| Crystal | System | Functional | Remark | net impact-induced energy change after slab relaxation, counting departed species at rest and taking the unimpacted slab plus free projectile as zero [eV] |
|---|---|---|---|---|
| Si(100)-(2×1):H with one H per dimer Si atom | one impact of a neutral 25 eV Kr atom, normal incidence, aimed 0.1 Å from the highest Si atom, on a line passing 0.58 Å from an H 1.4 Å above the top and 0.10 Å from an Si at the top, slab at 0 K | RPBE on r2SCAN geometries | not checked against measurements; not converged with the k-mesh; one trajectory, not a mean | 7.54 |